Computed values

CsKBr2 (R-3m), pressurized to 1 GPa | r²SCAN+SOC | volume 39.5 Å³ per atom
Hg6S5Se (C222) | DFT-r2SCAN | density 7.506 g/cm³ | mean distance to the nearest neighbour 2.573 Å | lattice constant a 5.972 Å | lattice constant b 17.90 Å | lattice constant c 5.972 Å | mean distance from the Hg site to its 4 nearest neighbours 2.586 Å
Hf6Mo3TlIn2 (Cmmm) | HSE03 | volume 20.2 Å³ per atom
PbGeSeTe (R3m) | MVS | mean electron effective mass 0.17 electron masses